Calculations on a nearest-neighbor Ge_Si–Zn_Si pair in diamond cubic elemental silicon (charge +1, spin 3/2, about C3v symmetry, nucleus: Si with 4 Si at 2.36 Å, 5.95 Å from the atom with the most spin, mean of 6 alike) with r2SCAN on HSE06 geometries (remark: the ground state is unsure; probably depends on the cell's size; sensitive to the k-mesh) yield a net unpaired spin inside the atomic Voronoi polyhedron of 0.031 electrons.